When diffusion of the Si self-interstitial along the coincidence interface of tetragonal WSi2(110) with N-terminated TiN(111) (4:9 surface unit cells, twist angle 0.2°, in-plane strain in TiN of 1.2% and 0.4%) is calculated with RPBE (remark: the same calculation in r2SCAN missed its lab check; an idealized interface), the defect segregation energy with respect to bulk WSi2 (negative = bound) is -5.56 eV.